Task: estimate the rev-vdW-DF2 result for Mn_W point defect in suspended monolayer 2H-WSe2 (remark: such values missed their lab check).
Answer: (-/2-) double acceptor level above the valence band 2.27 eV, (-/2-) double acceptor level below the conduction band -0.67 eV and (-1/-2) charge transition level relative to the vacuum level -3.04 eV

Q: What does r2SCAN give for a substitutional Rh impurity at the Si site in 4H-SiC in P63mc, hexagonal (global-minimum configuration found for each charge state) (remark: not checked against measurements)?
A: The (0/-) acceptor level above the valence band is 1.88 eV, the ∂(ε(0/-1) − E_VBM)/∂P is 7 meV/GPa and the d[EC − ε(0/-1)]/dP is -4 meV/GPa.

Task: estimate the r²SCAN with HSE06 band edges result for Co at an interstitial site in ferroelectric orthorhombic ZrO2 (remark: a lower state may be missing; less sure for a partly filled d or f shell; the host's gap may be too narrow).
Answer: (0/-) acceptor level above the valence band 4.67 eV and (0/-) acceptor level below the conduction band 0.83 eV

Task: estimate the r²SCAN+rVV10 result for Ta on Mo's site beside an adatom of H in free-standing monolayer 2H-MoTe2 (remark: the carrier is lower when delocalised; the same atoms are lower as another defect; such values missed their lab check).
Answer: (+/0) donor level above the valence band -0.29 eV, (+/0) donor level below the conduction band 1.46 eV and (+1/0) charge transition level relative to the vacuum level -5.36 eV

Task: estimate the HSE06 result for a vacancy on the B sublattice in cubic BAs (global-minimum configuration found for each charge state) (remark: the spin is unsure; not checked against measurements).
Answer: (0/-) acceptor level above the valence band 0.74 eV, ∂(ε(0/-1) − E_VBM)/∂P -8 meV/GPa and d[EC − ε(0/-1)]/dP 2 meV/GPa

Task: estimate the r²SCAN+rVV10 + SOC result for Ag adatom on a freestanding 2H-MoS2 monolayer (remark: such values missed their lab check).
Answer: (+/0) donor level above the valence band 0.99 eV, (+/0) donor level below the conduction band 0.74 eV, (+1/0) charge transition level relative to the vacuum level -5.13 eV, (0/-) acceptor level above the valence band 2.11 eV, (0/-) acceptor level below the conduction band -0.38 eV and (0/-1) charge transition level relative to the vacuum level -4.01 eV

Task: estimate the DD-RSH-CAM + a hydrogenic model with r²SCAN's band mass result for a substitutional Gd impurity at the Zn site in ZnInGaO4 in R3m, rhombohedral (remark: the host's gap may be too wide; this method missed its lab check; 4f levels left out).
Answer: (+/0) donor level above the valence band 4.44 eV and (+/0) donor level below the conduction band 0.03 eV

Q: What does HSE06 give for a complex of Li at an interstitial site and Zn at a substitutional site in diamond cubic Si in Fd-3m, cubic (total magnetic moment 1 μB for q = 0 and 0 μB for q = -1)?
A: The (0/-) acceptor level above the valence band is 0.24 eV and the (0/-) acceptor level below the conduction band is 0.90 eV.

Task: estimate the HSE06 result for a substitutional Mo impurity at the Hf site in m-HfO2 (total magnetic moment 2 μB for q = 0 and 3 μB for q = -1).
Answer: (0/-) acceptor level above the valence band 3.98 eV and (0/-) acceptor level below the conduction band 1.74 eV

Task: estimate the DD-r²SCAN result for a complex of H at an interstitial site and a substitutional Mg impurity at the Hf site in HfZrO4 in Pc, monoclinic (chemically ordered alloy, most stable configuration at every charge state) (remark: the pair may not be bound; not checked against measurements).
Answer: (-/3-) transition level above the valence band 4.83 eV, ∂(ε(-1/-3) − E_VBM)/∂P 14 meV/GPa and d[EC − ε(-1/-3)]/dP -1 meV/GPa

Q: What does DD-r²SCAN give for a substitutional Te impurity at the O site in low quartz (SiO2) (total magnetic moment 1 μB for q = +1 and 0 μB for q = 0)?
A: The (+/0) donor level above the valence band is 4.49 eV and the (+/0) donor level below the conduction band is 6.09 eV.

Task: estimate the r²SCAN+rVV10 result for substitutional Cl on the S site of freestanding single-layer Janus MoSSe (2H phase) (remark: such values missed their lab check).
Answer: (+/0) donor level above the valence band 1.14 eV, (+/0) donor level below the conduction band 0.52 eV, (+1/0) charge transition level relative to the vacuum level -4.74 eV, (0/-) acceptor level above the valence band 1.86 eV, (0/-) acceptor level below the conduction band -0.20 eV and (0/-1) charge transition level relative to the vacuum level -4.02 eV

Q: What does HISS give for C at an interstitial site in β-Si3N4 (total magnetic moment 1 μB for q = +3 and 0 μB for q = +2, metastable configuration at q = +2) (remark: this method missed its lab check)?
A: The (3+/2+) triple donor level above the valence band is 1.11 eV and the (3+/2+) triple donor level below the conduction band is 5.52 eV.

Q: What does r2SCAN give for a complex of H at an interstitial site and a vacancy on the O sublattice in bixbyite In2O3 (total magnetic moment 1 μB for q = +2 and 0 μB for q = +1, metastable configuration at q = +1) (remark: one charge is never the lowest (negative U); the pair isn't bound at some charges; this method missed its lab check)?
A: The (2+/+) double donor level above the valence band is 1.62 eV and the (2+/+) double donor level below the conduction band is 0.05 eV.

Task: estimate the G0W0@r²SCAN + r²SCAN relaxation energies result for interstitial P in wurtzite GaN in P63mc (remark: a lower state may be missing; the guest may have taken a host atom's site; an unsure finite-size correction; the host's gap may be too narrow; not converged with the cell's size; not checked against measurements).
Answer: (5+/3+) transition level above the valence band 1.12 eV

Q: What does r²SCAN with HSE06 band edges give for Cu at an interstitial site in paratellurite (TeO2) (remark: a lower state may be missing; less sure for a partly filled d or f shell; the host's gap may be too narrow)?
A: The (2+/+) double donor level above the valence band is 1.53 eV, the (2+/+) double donor level below the conduction band is 2.64 eV, the (+/-) transition level above the valence band is 2.92 eV and the (+/-) transition level below the conduction band is 1.25 eV.